{"formula": "VMo2CrN4", "sg": "P-6m2", "xc": "r2SCAN", "density of states within about 0.4 eV of the Fermi energy [states/eV per atom]": 0.471}
{"formula": "Pt2Ni3CuAl6", "sg": "Amm2", "xc": "HSE06", "density of states within about 0.4 eV of the Fermi energy [states/eV per atom]": 0.235}